Calculated properties

When Cd3In2Al in No. 65 is calculated with BEEF-vdW, the density of states within about 0.2 eV of the Fermi energy is 0.408 states/eV per atom.
When BaLaMn2S5 in No. 123 (+1.5% biaxial strain in the (001) plane, other dimensions held) is calculated with OFR2, the density of states within about 0.2 eV of the Fermi energy is 0.194 states/eV per atom, the spin polarisation in the vicinity of the Fermi level is 60.62 % and the highest spin magnetic moment among all atomic sites is 3.949 Bohr magnetons.
When UPd2Sn3 in No. 191 is calculated with PBEsol+D3(BJ) (remark: not the ground state), the density of states within about 0.2 eV of the Fermi energy is 1.502 states/eV per atom, the spin polarisation in the vicinity of the Fermi level is 69.28 % and the highest spin magnetic moment among all atomic sites is 2.674 Bohr magnetons.
When D1a MoNi4 (+2% biaxial strain in the (110) plane) is calculated with WC, the density of states within about 0.2 eV of the Fermi energy is 1.078 states/eV per atom.
When Mg2PdAl in P63/mmc is calculated with TPSS, the density of states within about 0.2 eV of the Fermi energy is 0.311 states/eV per atom.
When WMoSi3C5 in No. 160 (-1.5% biaxial strain in the (0001) plane) is calculated with PBEsol, the density of states within about 0.2 eV of the Fermi energy is 0.354 states/eV per atom, the ΔE vs. the undeformed cell is 8.164 meV/atom and the mean biaxial stress (tension positive) is -7.839 GPa.
When V4C2InSn in No. 187 is calculated with LDA (remark: doubtful: the average over energy may be far from the value at the Fermi level itself, and can even change the other way), the density of states within about 0.2 eV of the Fermi energy is 0.768 states/eV per atom.
When CoAu2NiIn in P3m1 (on the lattice of CoAu2AgIn) is calculated with r2SCAN, the density of states within about 0.2 eV of the Fermi energy is 0.611 states/eV per atom, the spin polarisation in the vicinity of the Fermi level is -31.25 % and the highest spin magnetic moment among all atomic sites is 1.957 Bohr magnetons.
We ran OFR2 on RhIn2 in Fm-3m and found that its density of states within about 0.2 eV of the Fermi energy is 0.513 states/eV per atom and its mean carrier speed at the Fermi energy is 8.501 10⁵ m/s.
We ran TM on Pb2TaO4 in No. 139 (on the lattice of Ba2TaO4) and found that its density of states within about 0.2 eV of the Fermi energy is 0.413 states/eV per atom.
We ran r2SCAN on B2Sb3N4P in No. 119 and found that its density of states within about 0.2 eV of the Fermi energy is 0.291 states/eV per atom.
When Co4ZnGa3 in R-3m is calculated with LDA, the density of states within about 0.2 eV of the Fermi energy is 0.347 states/eV per atom.
We ran HISS on NbPd in P4/nmm and found that its density of states within about 0.2 eV of the Fermi energy is 0.511 states/eV per atom, its mean carrier speed at the Fermi energy is 4.861 10⁵ m/s, its Hill-averaged shear modulus GH is 58.46 GPa, its VRH Young's modulus is 160.7 GPa, its single-crystal elastic constant C11 is 258.2 GPa and its single-crystal elastic constant C12 is 235.5 GPa.
We ran HSE06 on Zr3Ga3Al2 in No. 47 and found that its density of states within about 0.2 eV of the Fermi energy is 0.385 states/eV per atom, its Hill-averaged shear modulus GH is 74.89 GPa, its VRH Young's modulus is 182.0 GPa, its VRH Poisson's ratio is 0.215, its longitudinal wave velocity of the polycrystalline aggregate is 5.798 km/s and its polycrystalline shear wave velocity is 3.493 km/s.
We ran PBEsol on Co4Ag3 in No. 166 (+1.5% uniaxial strain along [11-20]) and found that its density of states within about 0.2 eV of the Fermi energy is 0.647 states/eV per atom, its spin polarisation in the vicinity of the Fermi level is -53.39 %, its highest spin magnetic moment among all atomic sites is 1.752 Bohr magnetons, its ΔE vs. the undeformed cell is 1.794 meV/atom and its uniaxial normal stress (compression negative) is 2.802 GPa.
When VMo2Si2C5 in No. 156 is calculated with LDA, the density of states within about 0.2 eV of the Fermi energy is 0.532 states/eV per atom.